Computed values

Formula	System	Method	Remark	Result
heavily selenium-doped ZnO (P63mc, 2.78% of the oxygen replaced, 1.2×10²¹ dopant atoms/cm³)	neutral dopants in a periodic supercell, undoped r2SCAN lattice parameters, without SOC	HSE06 on r²SCAN geometries	not checked against measurements	number of free carriers per dopant in the host's bands 0.00; calculated band gap of the undoped host 2.514 eV; calculated gap between the doped cell's filled and empty bands (at the sampled k-points) 2.143 eV
Ti-doped SnO2 (P42/mnm, 3.12% of Sn sites substituted, 8.6×10²⁰ cm⁻³)	neutral dopants in a periodic supercell, undoped r2SCAN lattice parameters, without SOC	LAK on r²SCAN geometries	not checked against measurements	number of free carriers per dopant in the host's bands 0.00
C-substituted Si3Ge (P-4m2, 3.12% of Ge atoms replaced, dopant density 3.8×10²⁰ cm⁻³)	ordered alloy phase, periodic dopants in the neutral charge state, undoped r2SCAN lattice vectors, spin-orbit effects omitted	r2SCAN	not checked against measurements	number of free carriers per dopant in the host's bands 0.00
InGaZnO4 (R3m) with Sb on 25% of the In sites (3.1×10²¹ cm⁻³)	crystal with Ga and Zn in separate layers, periodic array of neutral dopants, at the undoped r2SCAN lattice, no spin-orbit coupling	LAK on r²SCAN geometries	not checked against measurements; one dopant per cell can't show mixed charge states	number of free carriers per dopant in the host's bands 0.00
In2O3 (cubic, Ia-3) with 6.25% Y occupancy of the In sublattice (1.9×10²¹ cm⁻³)	dopants: neutral and periodic, site neighbors: 6 O, lattice: undoped r2SCAN, site symmetry: 2, SOC: off	HSE06 on r²SCAN geometries	not checked against measurements; another form is close in energy, and other methods may prefer it	number of free carriers per dopant in the host's bands 0.00; calculated gap between the doped cell's filled and empty bands (at the sampled k-points) 2.793 eV
Sn-substituted Si3Ge (P-4m2, 2.08% of Si atoms replaced, dopant density 7.5×10²⁰ cm⁻³)	ordered alloy, periodic array of neutral dopants, site beside 2 Si and 2 Ge, at the undoped r2SCAN lattice, site symmetry mm2, no spin-orbit coupling	r2SCAN	not checked against measurements; another form is close in energy, and other methods may prefer it	number of free carriers per dopant in the host's bands 0.00
Ti-doped SnO2 (P42/mnm, 2.08% of Sn sites substituted, 5.7×10²⁰ cm⁻³)	neutral dopants in a periodic supercell, undoped r2SCAN lattice parameters, without SOC	r2SCAN	not checked against measurements	number of free carriers per dopant in the host's bands 0.00
GaN (space group P6_3mc) doped with 9.2×10²⁰ cm⁻³ of Si replacing 2.08% of the N atoms	neutral dopants in a periodic supercell, undoped r2SCAN lattice parameters, without SOC	LAK on r²SCAN geometries	not checked against measurements; one dopant per cell can't show mixed charge states	number of free carriers per dopant in the host's bands 0.00
Si (Fd-3m) with C on 1.56% of the Si sites (7.7×10²⁰ cm⁻³)	periodic array of neutral dopants, at the undoped r2SCAN lattice, no spin-orbit coupling	LAK on r²SCAN geometries	not checked against measurements	number of free carriers per dopant in the host's bands 0.00
ZnO (space group P6_3mc) doped with 5.9×10²⁰ cm⁻³ of Mg replacing 1.39% of the Zn atoms	neutral dopants in a periodic supercell, undoped r2SCAN lattice parameters, without SOC	r2SCAN	not checked against measurements	number of free carriers per dopant in the host's bands 0.00
R3m InGaZnO4 with 25% of the Zn atoms replaced by Sr (3.1×10²¹ cm⁻³)	crystalline, Ga and Zn in distinct layers, ordered neutral dopants, lattice constants fixed at pristine r2SCAN values, SOC neglected	TASK on r²SCAN geometries	not checked against measurements	number of free carriers per dopant in the host's bands 0.00
P42/mnm SnO2 with [Pb_Sn] = 1.7×10²¹ cm⁻³ (6.25% of Sn sites)	neutral dopants in a periodic supercell, undoped r2SCAN lattice parameters, without SOC	r2SCAN	not checked against measurements	number of free carriers per dopant in the host's bands 0.00
P42/mnm SnO2 with [Se_O] = 1.1×10²¹ cm⁻³ (2.08% of O sites)	periodic array of neutral dopants, at the undoped r2SCAN lattice, site symmetry m, no spin-orbit coupling	TASK on r²SCAN geometries	not checked against measurements; another form is close in energy, and other methods may prefer it	number of free carriers per dopant in the host's bands 0.00
3.0×10²¹ cm⁻³ N-doped SiC (polytype 4H, P63mc, Si-site dopant fraction 6.25%)	neutral dopants periodically arranged on quasi-cubic sites (4 C neighbors, Cs symmetry), undoped lattice constants from r2SCAN, SOC omitted	HSE06 on r²SCAN geometries	not checked against measurements; another form is close in energy, and other methods may prefer it; one dopant per cell can't show mixed charge states	number of free carriers per dopant in the host's bands 0.00
P42/mnm SnO2 with [Pb_Sn] = 1.1×10²¹ cm⁻³ (4.17% of Sn sites)	neutral dopants in a periodic supercell, undoped r2SCAN lattice parameters, without SOC	TASK on r²SCAN geometries	not checked against measurements	number of free carriers per dopant in the host's bands 0.00
N-substituted SiGe (F-43m, Ge-site dopant fraction 6.25%, dopant concentration 1.5×10²¹ cm⁻³)	ordered alloy, periodic neutral dopants on 3m-symmetry sites, pristine r2SCAN cell, no SOC	LAK on r²SCAN geometries	not checked against measurements; another form is close in energy, and other methods may prefer it; one dopant per cell can't show mixed charge states	number of free carriers per dopant in the host's bands 0.00